{"compound": "Au2YNaAs2", "space_group": "Pnnm", "method": "r2SCAN+rVV10", "cell volume per atom [Å³/atom]": 21.1}